Calculated properties

Formula  Space group  System  Functional  Remark  Result
Li1 Pb1 Rh1 Ti1  F-43m  -  MS2  -  ΔEf -0.5 eV/atom
Ge1 Ir3 Pd3 Si2  P-6  in the unit cell of Pd3Ni3GeSi2  r2SCAN meta-GGA  -  average DOS within approximately ±0.2 eV of the Fermi level 0.552 states/eV per atom
NbCu3  P4/nmm  on the lattice of NbAu3  r²SCAN+SOC  -  computed VBM–CBM gap 0.0 eV
Cl6 Ge2 Sr1  C2/m  -  rVV10  doubtful  hole effective mass mh* harmonically averaged over directions 2.114 m_0
Ga3 O6 Sc1  P-6m2  -  SCAN+rVV10  -  hole effective mass mh* harmonically averaged over directions 0.664 m_0
Fr2TlScCl6  Fm-3m  -  PET-MAD-S 1.6+D3(BJ) (machine-learned potential)  without LO-TO splitting  maximum zone-center phonon frequency (no LO-TO splitting) 295 cm-1
wurtzite gallium(III) phosphide  -  -  DFT (PBEsol)  -  energy relative to zinc blende 8.13 meV per atom
Ba8Ni3Pt  R-3m  -  r2SCAN meta-GGA  -  average DOS within approximately ±0.4 eV of the Fermi level 0.644 states/eV per atom; maximum zone-centre vibrational frequency of the computational cell 108.7 cm-1; energy of mixing ΔE_mix (reference states: Ba2Pt and Ba2Ni, both in space group R-3m) 2.518 meV per atom
Cr2Mn3Al  P4/mmm  -  r2SCAN meta-GGA  -  average DOS within approximately ±0.2 eV of the Fermi level 0.493 states/eV per atom
Rb2HOCl  P21/m  -  optPBE-vdW  -  mean atomic volume 25 Å3/atom
Au1 I1 O2 Sr2  R-3m  -  vdW-DF2  -  G_VRH 16.61 GPa; Young's modulus E in the Hill approximation 44.27 GPa; elastic stiffness c11 73.68 GPa; elastic stiffness c12 35.29 GPa; elastic stiffness c13 25.75 GPa
Hf1 In2 O5  Cmcm  -  r²SCAN+D3(BJ)-ATM  -  mean atomic volume 14 Å3/atom
AgPt7Ge2  Cm  -  SCAN+rVV10  -  mean atomic volume 16 Å3/atom
As1 Pd1 Sr1  P63/mmc  -  DFT (PBEsol)  -  mean atomic volume 23 Å3/atom
Ca1 O6 Os1 Ru1  P312  -  MACE-MPA-0 (machine-learned potential)  -  ΔEf -1.6 eV/atom
As3 Ga1 In4 P2  Imm2  (001) in-plane biaxial strain of +2%  DFT (PBEsol)  -  strain energy 5.207 meV per atom; average of the two in-plane principal stresses (tension taken as positive) 1.563 GPa